At the HSE06 level, NiPd₂Fe in P4/mmm, no. 123 (remark: doubtful: it includes the strain energy of another functional's geometry) shows a mixing enthalpy with respect to Pm-3m Ni₃Fe and Pm-3m Pd₃Fe of 9.959 meV per atom.